Simulation summary

Crystal & Method & Remark & Energy change when the adatom swaps with a surface atom [eV] \\
\hline
single Ru adatom on the Cu(100) surface alloy with 25 at.% Ni in the outermost layer & r²SCAN+rVV10 & the added element's arrangement is assumed & -0.306 \\
single Co adatom on the Co_0.75Ge_0.25 surface alloy on Co(0001) (alloyed in the top layer only) & RPBE & the added element's arrangement is assumed & -0.953 \\
single Mo adatom on the W(110) surface alloy with 25 at.% Cu in the outermost layer & r²SCAN+rVV10 & the added element's arrangement is assumed & -1.478 \\
a single Ru adatom on Pd(100) & PBEsol & - & -0.696 \\